With rVV10, we obtain for triclinic C6H12S2 in P-1 (remark: doubtful) an electron effective mass of 5.06 m_0.

Calculations on trigonal Na2IrF6 (sodium hexafluoroiridate(IV)) in P-31m (at 5 GPa) with r²SCAN+rVV10 yield a mean atomic volume of 12 Å3/atom.

Calculations on monoclinic ZrTeS2 in Pm with HSE06+D3(BJ) (remark: doubtful: it includes the strain energy of another functional's geometry) yield a formation energy per atom of -1.2 eV per atom.

Calculations on orthorhombic IrNi3Cu4 in Cmm2 with optB88-vdW yield a D(E) averaged from about 0.2 eV below to about 0.2 eV above EF of 1.180 states/eV per atom, a spin polarization ratio near the Fermi energy of -28.55 % and a largest on-site spin moment of 0.235 μB.